HfO$_2$ (hafnium oxide) in Pca2$_1$, C–vacancy pair moving on the O sublattice, polar orthorhombic, charge state 0 by hybrid DFT (HSE06) -> E$_m$ along [0 0 1] 1.56 eV, highest transition state energy for dopant hopping 1.54 eV
InP (indium phosphide), interstitial Pt diffusion, zinc-blende, charge state +1, unpaired electrons: 1 by CCSD(T) embedded in RPA+ (remark: The program warned of lost_moment) -> 3D migration barrier 0.97 eV
Ge (germanium), interstitial P diffusion, diamond-cubic, charge state +1 by hybrid DFT (HSE06) -> 3D migration barrier 0.38 eV
MgSr$_2$S$_3$ in Pnma, interstitial Mg diffusion, ion charge: 2, path: the easiest by r2SCAN on a learned potential's paths -> diffusion barrier 0.65 eV
Al$_2$O$_3$ (alumina), interstitial Ni diffusion, θ-phase, charge state +2, unpaired electrons: 2 by RPA+ on r2SCAN's orbitals (remark: this method missed its lab check) -> E$_m$ along [0 1 0] 0.61 eV
ZnS, Ti migration by the interstitial mechanism, zinc-blende, charge +2, unpaired electrons: 2 by DFT (r2SCAN) (remark: this method missed its lab check) -> 3D migration barrier 1.21 eV
Al$_2$Ru in Fddd, Al vacancy diffusion, path: the easiest by r2SCAN on a learned potential's paths -> diffusion barrier 0.51 eV
monoclinic strontium chromate, Sr vacancy diffusion, ion charge: 2, path: the easiest by r2SCAN on a learned potential's paths -> diffusion barrier 1.89 eV
BN (boron nitride) in F$\bar{4}$3m, Sn–vacancy pair moving on the B sublattice, zinc-blende, charge state -2 by DFT (r2SCAN) -> 3D migration barrier 4.19 eV
ilmenite-type VCuO$_3$ in R$\bar{3}$, Cu vacancy diffusion, ion charge: 1, path: the easiest by r2SCAN on a learned potential's paths -> diffusion barrier 0.40 eV
HfSiO$_4$ (hafnium silicate), interstitial Fe diffusion, zircon-type, charge state +3, unpaired electrons: 5 by hybrid DFT (HSE06) (remark: this method missed its lab check) -> E$_m$ along [0 0 1] 0.40 eV
GeO$_2$ (germanium dioxide), interstitial Al diffusion, α-quartz, charge state +3 by RPA+ on r2SCAN's orbitals (remark: this method missed its lab check) -> E$_m$ along [0 0 1] 0.40 eV
ZrSiO$_4$ (zirconium silicate) in I4$_1$/amd, interstitial C diffusion, zircon-type, charge state -2 by DFT (r2SCAN) -> E$_m$ along [1 0 0] 1.57 eV, upper limit on E$_{mig}$ for 3D diffusion 1.67 eV
MgSb$_2$F$_{12}$ (magnesium hexafluoroantimonate) in P$\bar{1}$, Mg vacancy diffusion, ion charge: 2, path: the easiest by r2SCAN+rVV10 on a learned potential's paths -> diffusion barrier 1.80 eV
hexagonal Li2O2 in P63/mmc, Li migration by the interstitial mechanism, charge: 1, path: the easiest by r2SCAN on a learned potential's paths -> diffusion barrier 0.42 eV
GaP (gallium phosphide), interstitial Sn diffusion, zinc-blende, charge state +2 by RPA+ on r2SCAN's orbitals -> 3D migration barrier 1.24 eV
Sc$_2$SbAs in P6$_3$/mmc, As vacancy diffusion, path: the easiest by r2SCAN on a learned potential's paths -> diffusion barrier 3.36 eV
La$_2$O$_3$ (lanthanum oxide) in P$\bar{3}$m1, interstitial K diffusion, hexagonal, charge state +1 by hybrid DFT (HSE06) -> E$_{mig}$ within the (0 0 1) plane 0.99 eV
Cu (copper) in Fm$\bar{3}$m, Nb–vacancy pair moving on the Cu sublattice, fcc by DFT (r2SCAN) -> 3D migration barrier 0.72 eV, highest transition state energy for dopant hopping 0.60 eV, diffusion activation energy Q 1.80 eV, formation energy ΔE$_f$ per vacancy 1.18 eV, binding energy of the solute-vacancy pair (positive when bound) 0.10 eV; vs lab value: Cu (phase not stated): activation energy of diffusion 251.4 kJ/mol (polycrystal, for Nb, 1080 to 1179 K, radioactive tracer)
AlN (aluminum nitride), interstitial Hf diffusion, wurtzite, charge state +4 by hybrid DFT (HSE06) (remark: In r2SCAN a form with the displaced host atom further from the guest, or the host further rearranged, lies up to 0.6 eV below the lowest compact form; this method missed its lab check) -> E$_{mig}$ (within the (0 0 1) plane) 1.79 eV
Si (silicon) in Fd$\bar{3}$m, In–vacancy pair moving on the Si sublattice, diamond-cubic, charge state -1 by hybrid DFT (HSE06) (remark: In r2SCAN, at the lowest form, the triplet lies only +0.02 eV from the closed shell before it relaxes, and it has a path only in the smaller cell) -> 3D migration barrier 2.27 eV
ZnO (zinc oxide), interstitial Ni diffusion, wurtzite, charge state +2, unpaired electrons: 2 by RPA+ on HSE06's orbitals (remark: this method missed its lab check) -> E$_{mig}$ (within the (0 0 1) plane) 1.32 eV
CaF$_2$ (calcium fluoride) in Fm$\bar{3}$m, Na–vacancy pair moving on the Ca sublattice, fluorite-type, charge state -3 by hybrid DFT (HSE06) (remark: The guest and the vacancy have formal charges of one sign, so they may repel, and be kept together only by the definition) -> 3D migration barrier 1.89 eV, highest transition state energy for dopant hopping 1.42 eV
YOF (yttrium oxyfluoride) in R$\bar{3}$m, interstitial Be diffusion, rhombohedral, charge state +2 by hybrid DFT (HSE06) -> E$_{mig}$ within the (0 0 1) plane 0.71 eV